PBEsol gives yttrium nickel borocarbide (space group I4/mmm) a mass density of 6.29 g/cm^3, an energy relative to competing phases of -33 meV/atom and a DOS(E_F) of 0.54 per eV per atom.

r2SCAN predicts that roterbärite (BiCuPdSe3) has a mass density of 7.37 g/cm^3, an energy relative to competing phases of -19 meV/atom and a cohesive energy (E_coh) of 3.35 eV atom⁻¹.

r2SCAN gives LiScS2 (space group R-3m) a mass density of 2.69 g/cm^3, an energy relative to competing phases of -83 meV/atom and a cohesive energy (E_coh) of 4.90 eV atom⁻¹.

r2SCAN gives Ni6ZnSn (space group P-6m2) a mass density of 9.38 g/cm^3, an energy relative to competing phases of 33 meV/atom and a DOS(E_F) of 0.68 per eV per atom.

r2SCAN predicts that rock-salt calcium telluride (space group Fm-3m) has a mass density of 4.29 g/cm^3, an energy relative to competing phases of -1006 meV/atom and a cohesive energy (E_coh) of 4.10 eV atom⁻¹. In experiments on it, the density is 4.33 g/cm³ (B1) and the cohesive energy is 662 kJ/mol (heats of formation).

r2SCAN predicts that CoV2S4 (space group C2/m) has a mass density of 4.24 g/cm^3, an energy relative to competing phases of 30 meV/atom, a cohesive energy (E_coh) of 4.72 eV atom⁻¹ and a DOS(E_F) of 0.06 per eV per atom.

r2SCAN predicts that MnFe8 (space group R-3) has a mass density of 7.65 g/cm^3, an energy relative to competing phases of 52 meV/atom, a cohesive energy (E_coh) of 4.45 eV atom⁻¹ and a DOS(E_F) of 0.83 per eV per atom.

r2SCAN+rVV10 predicts that chromium antimony trisulfide (space group Pnma) has a mass density of 4.41 g/cm^3, an energy relative to competing phases of -22 meV/atom and a cohesive energy (E_coh) of 3.87 eV atom⁻¹.